Simulation summary

- GaAl2NP2 (No. 156): mBJ hole mass (harmonic mean over directions) 0.370 m_e